First-principles data

AbBcA BaCcB → AbBcA CbAaC slide of an α-In$_{2}$Se$_{3}$-type In$_{2}$S$_{3}$ bilayer, upper layer fourfold side up, lower fourfold side down, with +2% biaxial strain applied, stacking notation starts at the bottom, capitals mark anions
functional: rev-vdW-DF2
remark: not checked against measurements
energy of a shear domain wall (Frenkel-Kontorova model): 0.725 eV/nm
energy of a tensile domain wall (Frenkel-Kontorova model): 1.313 eV/nm
width of a tensile domain wall (Frenkel-Kontorova model): 5.37 nm

a parallel bilayer of WGe2N4 sliding from AbBcBbA BcCaCcB to AbBcBbA CaAbAaC stacking, sites lettered from the bottom, anions in capitals
functional: rev-vdW-DF2
remark: not checked against measurements
energy of a shear domain wall (Frenkel-Kontorova model): 1.553 eV/nm
energy of a tensile domain wall (Frenkel-Kontorova model): 2.635 eV/nm
width of a tensile domain wall (Frenkel-Kontorova model): 10.95 nm